Computed values

r2SCAN run on K3Ta2AsO9 (No. 164) finished: calculated electronic band gap = 3.27 eV
LDA run on GaAl3P3As (No. 6) finished: calculated electronic band gap = 1.25 eV
PBEsol run on LiNbO3-type TiFeO3 finished: calculated electronic band gap = 0.00 eV
HSE06 run on roquesite (CuInS2) finished: calculated electronic band gap = 1.23 eV; vs experiment: band gap = 1.54 eV (chalcopyrite)